Computed values

[r²SCAN] FrRh5S8 [C2/m]: electron effective mass at 21° from [101] = 0.91 m0, electron m* (∥ b) = 1.4 m0, electron effective mass at 19° from [10−1] = 34 m0
[r²SCAN+rVV10] AgCd2InS4 [Cm]: electron m* (∥ b) = 0.14 m0, electron effective mass m* parallel to the reciprocal axis a* = 0.15 m0, electron effective mass along the c axis = 0.16 m0
[r²SCAN+rVV10] C12H8FeN2 [P21/m]: electron effective mass along the c axis = 1.2 m0, electron m* (∥ b) = 12 m0
[r²SCAN+rVV10] CsGdPo2 [R-3m]: effective mass of conduction electrons within the a–b plane = 0.54 m0, electron effective mass along the c axis = 0.83 m0
[r²SCAN] TlS2IO8 [C2/m]: electron m* (∥ b) = 0.60 m0, electron effective mass at 12° from the normal to the ab plane = 5.4 m0, electron effective mass along a direction 12° from [100] = 35 m0
[r²SCAN+rVV10] Ga2AlAsSe3 [Cm]: electron m* (∥ b) = 0.12 m0, electron effective mass along the c axis = 0.12 m0, electron effective mass m* parallel to the reciprocal axis a* = 0.27 m0
[r²SCAN+rVV10] Pb4O2SCl2 [C2/m]: electron m* (∥ b) = 0.23 m0, electron effective mass in a direction tilted 19 degrees from the c axis = 0.24 m0, me* (19° from a*) = 0.56 m0
[r²SCAN+rVV10] K2CdSnBr6 [R3]: effective mass of conduction electrons within the a–b plane = 0.42 m0, electron effective mass along the c axis = 0.41 m0
[r²SCAN+U] BaMnSi3O9 [P-6c2]: electron effective mass along the c axis = 29 m0
[r²SCAN+rVV10] Cs2Ag2SrBr6 [C2/m]: electron effective mass at 7° from the normal to the ab plane = 0.49 m0, me* perpendicular to that axis = 0.37 m0
[r²SCAN] Cs2Ca3F8 [C2/m]: electron m* (∥ b) = 0.57 m0, electron effective mass in a direction tilted 10 degrees from the c axis = 0.59 m0, me* (10° from a*) = 0.67 m0
[r²SCAN] LaAgCu2F8 [I-4]: effective mass of conduction electrons within the a–b plane = 5.7 m0
[r²SCAN+rVV10] C20H24N2O10 [P-1]: electron effective mass at 20° from [110] = 1.1 m0, electron effective mass at 2° from [1−10] = 2.7 m0
[r²SCAN] TmAcWO6 [P312]: effective mass of conduction electrons within the a–b plane = 3.2 m0, electron effective mass along the c axis = 1.6 m0
[r²SCAN] NaHCl2 [R-3m]: effective mass of conduction electrons within the a–b plane = 0.52 m0, electron effective mass along the c axis = 0.37 m0
[r²SCAN+rVV10] C6H14ClNO [P21]: electron effective mass at 7° from [10−1] = 0.88 m0, electron m* (∥ b) = 1.4 m0, electron effective mass at 23° from [101] = 1.8 m0
[r²SCAN] Cr2ZrO8 [Pmn21]: effective mass of electrons along the crystallographic a axis = 1.9 m0, electron effective mass along the c axis = 2.3 m0, electron m* (∥ b) = 4.7 m0
[r²SCAN] ZnNbF6 [P-1]: electron effective mass at 5° from [110] = 5.3 m0, electron effective mass at 9° from [1−10] = 9.5 m0, electron effective mass at 11° from the normal to the ab plane = 12 m0
[r²SCAN] Sr5Ta4O15 [P-3m1]: effective mass of conduction electrons within the a–b plane = 0.85 m0, electron effective mass along the c axis = 8.6 m0
[r²SCAN+rVV10] paraelectric antimony sulfide iodide: electron m* (∥ b) = 0.22 m0, electron effective mass along the c axis = 0.37 m0, effective mass of electrons along the crystallographic a axis = 2.3 m0
[r²SCAN] La3MoN5 [I4/mcm]: effective mass of conduction electrons within the a–b plane = 0.95 m0, electron effective mass along the c axis = 2.2 m0
[r²SCAN+rVV10] Rb4CuAuP2 [C2/m]: electron effective mass in a direction tilted 7 degrees from the c axis = 0.24 m0, electron m* (∥ b) = 0.60 m0, me* (7° from a*) = 0.65 m0
[r²SCAN] ScOF [Pnma]: electron m* (∥ b) = 2.7 m0, electron effective mass along the c axis = 2.8 m0, effective mass of electrons along the crystallographic a axis = 2.9 m0
[r²SCAN+rVV10] K2USnSe4 [P2/m]: electron m* (∥ b) = 3.1 m0, electron effective mass along the c axis = 17 m0